ZrMoS4 [Cm]
functional: rVV10
calculated band-gap energy: 0.00 eV

BaSb2O6 [P4/mmm], +2% biaxial (001) strain at constant perpendicular cell length
functional: PBEsol
wavenumber of the lowest-lying optical phonon at the Brillouin zone centre (negative if imaginary): 108.8 cm^-1

TlMgCuS2 [P2/c], under an applied pressure of 1.5 GPa
functional: PET-OMAD-S (machine-learned potential)
wavenumber of the lowest-lying optical phonon at the Brillouin zone centre (negative if imaginary): -39.33 cm^-1

CdZn2HgSe3Te [Cm]
functional: LDA
remark: doubtful: it includes the strain energy of another functional's geometry
ΔEf: -0.42 eV per atom

WFe2 [Fd-3m]
functional: HSE06
near-Fermi-level density of states (DOS, window half-width ≈ 0.2 eV): 0.362 states/eV per atom
spin polarisation in the vicinity of the Fermi level: 74.37 %
largest on-site spin moment: 3.134 μB

CsZnAgSe2 [Cmme]
functional: N12
average volume per atom: 29.3 A^3/atom

SrSnO3 [R-3c]
functional: HSE06
density ρ: 6.398 g/cc
average nearest-neighbor distance: 2.144 Å
a: 5.738 Å
cell length c: 13.89 Å
mean distance d_avg of the 6 nearest atoms from the Sn site: 2.051 Å
experiment: SrSnO3 (perovskite, Pnma): density = 6.434 g/cm³ (from unit-cell volume)

K3ZnF6 [P-1]
functional: HSE06
remark: doubtful: a missing or small moment may come from starting with too little spin, or none
near-Fermi-level density of states (DOS, window half-width ≈ 0.2 eV): 0.554 states/eV per atom